A15 Mo₃Pt in Pm3̄n, cubic was studied in r²SCAN, where its isotropic Poisson ratio (VRH) equals 0.359, its longitudinal sound speed in the polycrystalline material equals 5.585 km s⁻¹, its shear sound speed (polycrystalline) equals 2.618 km s⁻¹ and its θD from elastic constants equals 351.7 K. Within PET-MAD-S 1.6 (machine-learned potential), ordered Ba₀.₂₅Sr₀.₇₅Cl₂ in Pm3̄m, cubic is found to have an E_form of -2.90 eV per atom. In6P3AsSb2 in P3m1 was studied in HSE06, where its E_form equals -0.25 eV per atom. Within r²SCAN, ZnHfN2 in I-42d (+2.4% biaxial strain in the (001) plane) is found to have a lowest zone-center optical phonon frequency (negative if imaginary) of 143.6 cm-1, a mean electronic dielectric constant ε∞ of 6.231, a direction-averaged n(0) of 2.496 and a ne − no of 0.004. Within TASK, InGa₄AlSb₆ in P3m1, trigonal is found to have an electron effective mass m* of 0.05 m₀. ZrTiSi in Fmmm, orthorhombic was studied in PBEsol, where its lowest zone-center optical phonon frequency (negative if imaginary) equals 150.3 cm-1, its electron-phonon coupling constant λ equals 0.253 and its average distance an electron travels between collisions at 300 K equals 6.336 nm. Mg₂Cd₄Se₃STe₂ in P1, triclinic was studied in PBEsol, where its longitudinal sound speed in the polycrystalline material equals 3.698 km s⁻¹, its shear sound speed (polycrystalline) equals 1.729 km s⁻¹ and its θD from elastic constants equals 188.9 K. Within r²SCAN, β-MoSi2 in P6222 is found to have a second-order elastic constant C33 of 447.7 GPa, a second-order elastic constant C44 of 156.2 GPa, an isotropic Poisson ratio (VRH) of 0.203, a longitudinal sound speed in the polycrystalline material of 8.354 km s⁻¹, a shear sound speed (polycrystalline) of 5.099 km s⁻¹ and a θD from elastic constants of 707.3 K. As measured, MoSi2 (I4/mmm) has a Poisson's ratio of 0.17 (ceramic) and a Debye temperature of 684 K.